1. amorphous SiO2 surface with 4.1 OH nm⁻², etch step (*O)3Si(OH) + HCl(g) → (*O)2SiCl(OH) + *OH (HCl breaking the Si-O back bond), initial d(Si–O) = 1.60, 1.63, 1.64, 1.64 Å at one Si site, 1.45 nm² supercell: transition-state theory on ωB97M-V//r2SCAN+rVV10 with a CCSD(T) cluster correction (remark: r2SCAN+rVV10 missed its lab check on barriers; one patch of a glass that a learned potential made; one site of one small amorphous model; the surface is metastable, as it has a lower form) base-10 logarithm of the forward rate per unoccupied site in s⁻¹, from the gas at 1 Torr, 25 °C -19.5, base-10 logarithm of the forward rate per unoccupied site in s⁻¹, from the gas at 1 Torr, 250 °C -10.1, base-10 logarithm of the forward rate per unoccupied site in s⁻¹, from the gas at 1 Torr, 600 °C -5.1, log10 of the rate constant (s⁻¹) from the adsorbed state at 25 °C -14.9, log10 of the rate constant (s⁻¹) from the adsorbed state at 250 °C -3.5, log10 of the rate constant (s⁻¹) from the adsorbed state at 600 °C 2.5
2. Si(100)-2×1 with both atoms of every dimer capped by a single H, reaction Si-H* + Si2Cl6 → Si-Si(SiCl3)Cl2* + HCl (ligand exchange on a hydrogen-ended surface; SiCl3 = trichlorosilyl), slab model with a 1.18 nm² lateral cell: transition-state theory on rev-vdW-DF2//r2SCAN+rVV10 (remark: not checked against measurements) log10 of the rate in s⁻¹ per unoccupied site for gas-phase reactant at 1 Torr crossing the barrier at 100 °C -16.6, log10 of the rate in s⁻¹ per unoccupied site for gas-phase reactant at 1 Torr crossing the barrier at 200 °C -13.0, log10 of the rate in s⁻¹ per unoccupied site for gas-phase reactant at 1 Torr crossing the barrier at 300 °C -10.5, log10 of the rate in s⁻¹ per unoccupied site for gas-phase reactant at 1 Torr crossing the barrier at 400 °C -8.8, log10 of the rate constant in s⁻¹ from the adsorbed state at 100 °C -9.5, log10 of the rate constant in s⁻¹ from the adsorbed state at 200 °C -4.7
3. dimerized Si0.5Ge0.5(100)-(2×1) with all dimer atoms singly capped by hydrogen, etch step (*Ge)(*GeH)(*Si)Si(OH) + H2O(g) → (*Ge)(*Si)Si(OH)2 + *GeH2 (H2O breaking the Si-Ge dimer bond), reactant geometry at Si: r(Si–O) = 1.66, r(Si–Si) = 2.36, r(Si–Ge) = 2.40 and 2.46 Å, scissile bond 2.46 Å, A_cell = 1.22 nm²: transition-state theory on HSE06-D3(BJ)//r2SCAN+rVV10 (remark: r2SCAN+rVV10 missed its lab check on barriers; one random arrangement of the alloy) log10 of the forward rate per vacant site (s⁻¹) from the gas at a reactant partial pressure of 1 Torr and 25 °C -11.5, log10 of the forward rate per vacant site (s⁻¹) from the gas at a reactant partial pressure of 1 Torr and 250 °C -5.4, log10 of the forward rate per vacant site (s⁻¹) from the gas at a reactant partial pressure of 1 Torr and 600 °C -2.1, log10 of the rate constant in s⁻¹ for reaction from the adsorbed state at 25 °C -8.2, log10 of the rate constant in s⁻¹ for reaction from the adsorbed state at 250 °C 0.5, log10 of the rate constant in s⁻¹ for reaction from the adsorbed state at 600 °C 5.2
4. Cl-covered Ge(111) with one adatom bound to each topmost Ge, etch step (*Ge)3GeCl + HF(g) → (*Ge)2GeClF + *GeH (HF breaking the Ge-Ge back bond), simulation box with 1.25 nm² in-plane area: transition-state theory on RPBE//r2SCAN+rVV10 (remark: r2SCAN+rVV10 missed its lab check on barriers) log10 of the forward rate per vacant site (s⁻¹) from the gas at a reactant partial pressure of 1 Torr and 25 °C -43.6, log10 of the forward rate per vacant site (s⁻¹) from the gas at a reactant partial pressure of 1 Torr and 250 °C -23.8, log10 of the forward rate per vacant site (s⁻¹) from the gas at a reactant partial pressure of 1 Torr and 600 °C -13.2